Computed values

r²SCAN linear response predicts that PtNi3Rb4F12 (P4/mmm) has a linear-response magnon bandwidth W of 290 meV, a Curie-Weiss temperature from linear response of -499 K, a spin-wave velocity vsw from linear-response theory of 50.4 km s⁻¹ and a T_N^MFA (linear response) of 639 K. DFT-PBEsol gives VFeTe (F-43m) a mean atomic volume of 15.8 Å³ per atom. DFT-r2SCAN predicts that RhCaSb (P213) has a formation energy from the elements of -0.76 eV atom⁻¹. DFT-r2SCAN predicts that LuIrBe (P4/nmm) has a formation energy from the elements of -0.76 eV atom⁻¹. r²SCAN+rVV10 gives Cu2EuF8 (I422) a theoretical density of 4.93 g/cm³, a formation energy ΔEcp relative to the most competing phases of 100 meV atom⁻¹, a cohesive energy per atom of 4.11 eV atom⁻¹ and an electronic density of states at the Fermi level N(EF) of 0.69 per eV per atom. r²SCAN+U predicts that Mn7BiO12 (Cm) has a theoretical density of 6.21 g/cm³, a formation energy ΔEcp relative to the most competing phases of 32 meV atom⁻¹ and an electronic density of states at the Fermi level N(EF) of 0.13 per eV per atom. DFT-HSE06 gives As2Te11Cl4 (C2) a calculated VBM–CBM gap of 1.17 eV. HSEsol predicts that AuSrP (P63/mmc) has a mean atomic volume of 22.4 Å³ per atom.